Calculated properties

Compound, Symmetry, System, Theory, Remark, Result
Ga3Sr2, "C2/c, No. 15", "germanium substitutional on gallium (Ge_Ga) (site 3 of 3), substituted fraction x = 1/18", DFT (r2SCAN), -, energy of substitution -0.6 eV
GeSiW, "Amm2, No. 38", -, DFT-PBEsol, -, density of states within about 0.4 eV of the Fermi energy 0.371 states/eV per atom
FPRuSr(100), "P4/nmm, No. 129", d_slab = 8.0 Å, DFT-PBEsol, -, specific surface energy 1.4 J m-2
AlCuNi2, "R-3m, No. 166", "silicon substitutional on aluminum (Si_Al), 12.5% Si substitution", DFT (r2SCAN), doubtful, total spin moment ms of the cell 5.473 μB; largest atomic spin magnetic moment 0.629 μB